According to r2SCAN+U, CaNi2(PO4)2 in R-3 has a hole effective mass mh* in the (001) plane of 7.5 m0 and a c-axis hole mass mh,c of 9.8 m0.

According to DFT-r2SCAN, zirconium titanium nitride (Zr2Ti2N3) in C2/m has a real relative permittivity (n² − k²) at 633 nm of 2.6 and an Im(ε) at 633 nm of 19.